Computed values

formula, symmetry, method, G-modulus [GPa], Young's modulus (Y) [GPa]
Cd₃Ir₂, P4₁32, r²SCAN, 40, 110
Nb₃BiLi₄O₁₂, R3, r²SCAN, 74, 184
In₂Ti₄N, I4₁/amd, r²SCAN, 74, 187
Fe₄As₅Te₃, P1, r²SCAN, 97, 227
SrRuIn4, Pmma, r²SCAN, 29, 74
HgTe₂, P3₂21, r2SCAN+rVV10, 14, 34
Co2TaAsO6, R-3, r2SCAN+U+rVV10, 34, 87
Hf2CuC, P63/mmc, r²SCAN, 48, 131
B1 CdO, -, r²SCAN, 53, 143
Bi₂Sb₂SiO₈, Pcca, r²SCAN, 35, 87
Ir₂Mo, P2₁/m, r²SCAN, 206, 518
SnB₄O₇, P2/c, r²SCAN, 19, 48
Zr₂Sc₃CsN₆, P3̄m1, GGA-PBEsol, 102, 253
V₆LiO₇, C2/m, r²SCAN, 96, 243
Mg₂Si₂AsP₃, C2, r²SCAN, 36, 94
Ti3O4, Pmmm, r2SCAN+U, 69, 183
VFePt2, P4/mmm, r²SCAN, 120, 304
Zn₂₄S₂₃, Pm, LDA, 36, 94
Sn₄Ba₉O₁₇, I4̄, r²SCAN, 51, 131
cristobalite-type BAsO4, I-4, r²SCAN, 47, 111
NbZr₃O, Pm3̄m, r²SCAN, 65, 170
Si₈BC₆N, P2₁/m, r²SCAN, 180, 420
GaInNa₂Ge₄N₈, P1, r2SCAN+rVV10, 78, 200
Ga₂PtLa, Cmcm, r²SCAN, 36, 96